Cs2Cd7Te8 in P1 by r2SCAN+rVV10 → density 5.67 g cm⁻³, E_compound − E_competing phases 39 meV atom⁻¹, cohesive energy 2.48 eV/atom
Rb2Te in P6222 by r2SCAN+rVV10 → formation enthalpy -1.08 eV/atom
PtSi2As2 in P21 by DD-RSH-CAM with spin-orbit coupling → computed lowest direct band-to-band transition energy minus band gap in DD-RSH-CAM 0.06 eV
Zn2AlPN4 in I-42m by r2SCANh → computed bandgap 3.78 eV